First-principles data

With PBEsol on HSE06 geometries, we obtain for Nb replacing Ga in GaN (gallium nitride) (charge +1, spin 1/2, about C1 symmetry, nucleus: Ga with 4 N at 1.92 to 1.97 Å, 3.24 Å from the atom with the most spin) (remark: the isotropic part lacks core polarization) an A_iso(⁶⁹Ga) of 120 MHz and an axial hyperfine coupling constant b of ⁶⁹Ga (with A∥ = a + 2b) of 4.10 MHz.
With r2SCAN on HSE06 geometries, we obtain for Zn replacing Ga paired with Zn replacing Ga in monoclinic gallium oxide (charge -1, spin 1/2, on the Ga site with 4 O at a mean 1.84 Å and the Ga site with 4 O at a mean 1.84 Å, about Cs symmetry, nucleus: Ga with 6 O at 1.89 to 2.11 Å, 3.54 Å from the atom with the most spin) (remark: the isotropic part lacks core polarization; in a test radical the isotropic part was over 25% off the all-electron value) an A_iso(⁶⁹Ga) of -6.39 MHz and an axial hyperfine coupling constant b of ⁶⁹Ga (with A∥ = a + 2b) of 0.44 MHz.